DFT results

beta-trisilicon tetranitride in P6₃/m, (0001) slab, film thickness 7.3 Å by r2SCAN => EA 3.78 eV [observed: Si3N4 (amorphous): electron affinity 2.1 eV]
yttrium(III) oxide (Y₂O₃) in R3̄c, (0001) slab, film thickness 14.9 Å by LDA => EA 1.30 eV [observed: Y2O3 (Ia-3): electron affinity 1.84 eV]
Ga₃Al₂As₄Sb in Imm2, (010) slab, film thickness 4.1 Å by PBE => EA 3.80 eV
1T-PtSe2 in P-3m1, sheet, 1 layer by PBE => EA 4.17 eV
3R-MoSe2 in R3m, sheet, 1 layer by HSE06@PBE => EA 3.34 eV
cadmoselite (cadmium(II) selenide), (101̄0) slab, film thickness 3.7 Å by WC => EA 3.61 eV [observed: CdSe (hexagonal, P63mc): electron affinity 4.95 eV]
silver gallate (AgGaO₂) in P3m1, (112̄0) slab, film thickness 7.8 Å by PBEsol => EA 5.26 eV
InTeI in P2₁/c, nanosheet, 1 ML by PBE+D3(BJ) => EA 4.43 eV
CaCd2As2 in P-3m1, (11-20) surface, 4.4 Å film by WC => EA 3.37 eV
Si3C2Ge in C2221, (110) surface, 4.5 Å film by PBE => EA 4.21 eV
TiPt₂S₂Se₄, nanosheet by PBE (remark: doubtful) => EA 4.83 eV
ZrTiO4 in C2/m, (100) surface, 15.2 Å film by PBE+U => EA 3.40 eV
3R-molybdenum(IV) sulfide, nanosheet, 2-layer slab by LDA (remark: doubtful) => EA 4.24 eV [observed: MoS2 (P63/mmc): electron affinity 4 eV]
SnSiO₄ in P4̄2₁m, (100) slab, film thickness 9.1 Å by PBE => EA 5.54 eV
Al3P2As in P3m1, (11-20) surface, 9.8 Å film by LDA => EA 4.90 eV
pyrite-type CdS₂, (001) slab, film thickness 12.6 Å by PBE (remark: doubtful: the k-points may have missed a band edge, or a crossing of bands) => EA 3.80 eV
aurous iodide (AuI) in P4₂/ncm, nanosheet, 1 ML by r2SCAN+rVV10 => EA 3.16 eV
Al₂CTe in R3m, (112̄0) slab, film thickness 5.4 Å by PBE => EA 4.18 eV
WSSe in Cm, sheet, 2 layers by HSE06@PBE (remark: doubtful) => EA 3.49 eV
Al2NP in R3m, (11-20) surface, 5.2 Å film by PBEsol => EA 4.45 eV
Ga₂TeSe in R3m, nanosheet, 2-layer slab by r2SCAN+D3(BJ) (remark: doubtful) => EA 3.72 eV
WMoSe₄, nanosheet by WC => EA 3.85 eV
bismuth orthophosphate (BiPO₄) in Cmcm, (100) slab, film thickness 10.5 Å by HSE06@PBE => EA 3.73 eV
r-BN in R3m, sheet, 4 layers by vdW-DF2 (remark: doubtful) => EA 1.58 eV [observed: BN (cubic, F-43m): electron affinity -0.3 eV]
rhombohedral antimony(III) selenide, nanosheet, 3-layer slab by r2SCAN+D4 => EA 4.88 eV [observed: Sb2Se3 (Pnma): electron affinity 4.15 eV]
2H-tungsten(IV) telluride in P6₃/mmc, nanosheet, 2-layer slab by HSE06@PBE => EA 3.34 eV
SnPbS2 in P4/mmm, (110) surface, 5.9 Å film by LAK => EA 2.66 eV
carbon (C), substitutional Li impurity in a sheet, 3.12% Li substitution by r2SCAN (remark: doubtful) => EA 3.02 eV
cesium hexachlorostannate(IV) (Cs₂SnCl₆) in Fm3̄m, (111) slab, film thickness 17.3 Å by LDA => EA 4.45 eV
trigonal dilithium hexafluorozirconate, (101̄0) slab, film thickness 8.6 Å by LDA => EA 2.18 eV
WMo₂S₂Se₄, nanosheet by revPBE => EA 3.81 eV
TiNiSi in F-43m, (110) surface, 3.9 Å film by r2SCAN => EA 3.96 eV